First-principles data

Task: estimate the LDA result for a P_Cu^{×} center (4-fold site) in triclinic Zr2Cu2P3 (space group P-1) (28-atom cell, from the pure elements) (remark: doubtful: it includes the strain energy of another functional's geometry).
Answer: formation energy E_f 1.63 eV

Task: estimate the PBEsol result for a V_Ag^{×} center in rhombohedral Ba6AgN (space group R-3) (32-atom cell, from the pure elements).
Answer: formation energy E_f 0.30 eV

Q: What does vdW-DF2 give for a Mg_i^{×} center in tetragonal Mg2Sc2Cu (space group I4/mmm) (25-atom cell, from the pure elements) (remark: doubtful: it includes the strain energy of another functional's geometry)?
A: The formation energy E_f is 2.07 eV.

Task: estimate the PBEsol result for a neutral Gd vacancy (site 1 of 4) in Ba3Gd4O9 (space group R3) (32-atom cell, from the pure elements).
Answer: formation energy E_f 11.03 eV

Q: What does r2SCAN+rVV10 give for a V_N^{×} center (site 4 of 5) in monoclinic Ga3Al3N5P (space group Pm) (24-atom cell, from the pure elements)?
A: The formation energy E_f is 3.59 eV.

Q: What does SG4 give for a neutral H interstitial in ZrRh5P (space group P4/mmm) (28-atom cell, from the pure elements)?
A: The formation energy E_f is -0.41 eV.

Task: estimate the r2SCAN result for a Pd_Ge^{×} center (4-fold site) in tetragonal Ba2Pd4AuGe3 (space group P-4m2) (30-atom cell, from the pure elements).
Answer: formation energy E_f -0.19 eV

Task: estimate the r2SCAN+D3(BJ) result for a neutral As-on-In antisite (site 1 of 3) in In5Al2As7 (space group I-4m2) (28-atom cell, from the pure elements).
Answer: formation energy E_f 2.13 eV

Q: What does vdW-DF2 give for a Se_Pt^{×} center (next to 6 Se) in triclinic Sn2Pt2SSe7 (space group P1) (36-atom cell, from the pure elements) (remark: doubtful: it includes the strain energy of another functional's geometry)?
A: The formation energy E_f is 1.94 eV.

Task: estimate the LDA result for a V_Te^{×} center (site 2 of 7) in trigonal ordered ZnSe0.125Te0.875 (space group P3m1) (48-atom cell, from the pure elements) (remark: doubtful: it includes the strain energy of another functional's geometry).
Answer: formation energy E_f 3.37 eV

Task: estimate the SCAN result for an Al_Fe^{×} center in cubic WFe4Al (space group F-43m) (24-atom cell, from the pure elements) (remark: doubtful: it includes the strain energy of another functional's geometry).
Answer: formation energy E_f -0.62 eV

Task: estimate the r2SCAN result for a neutral N-on-Ge antisite in Ti5Ge3N (space group P63/mcm) (36-atom cell, from the pure elements).
Answer: formation energy E_f 1.27 eV

Q: What does r2SCAN give for an Al_As^{×} center in trigonal GaAlAsSb (space group P3m1) (36-atom cell, from the pure elements)?
A: The formation energy E_f is 2.46 eV.

Q: What does MS-PBEl give for a V_Pd^{×} center in tetragonal ZrPdIn5 (space group P4/mmm) (28-atom cell, from the pure elements) (remark: doubtful: it includes the strain energy of another functional's geometry)?
A: The formation energy E_f is 1.54 eV.

Task: estimate the SevenNet-l3i5 (machine-learned potential) result for a Nb_Ru^{×} center in cubic Nb6RuIn (space group Pm-3) (32-atom cell, from the pure elements).
Answer: formation energy E_f 0.65 eV

Q: What does PBEsol give for a V_Mo^{×} center (site 3 of 4) in orthorhombic Mo5Cr3N8 (space group Pmm2) (32-atom cell, from the pure elements) (remark: doubtful: the cells may be in different spin or electronic states, so their differences needn't come from the stated change)?
A: The formation energy E_f is 1.51 eV.